DFT results

orthorhombic Mo2CoAg (space group Pmm2)
functional: r2SCAN
density of states within about 0.2 eV of the Fermi level: 0.834 states/eV per atom
mean Fermi velocity: 3.265 10⁵ m/s

monoclinic Ag3Pd2Sn (space group C2), pressure: 2.5 GPa
functional: AM05
density of states within about 0.2 eV of the Fermi level: 0.349 states/eV per atom